Simulation summary

Within r2SCAN, CaCoMnGe$_2$ (I$\bar{4}$m2) (+1% biaxial strain parallel to (001)) is found to have a volume of 17.9 Å³ per atom.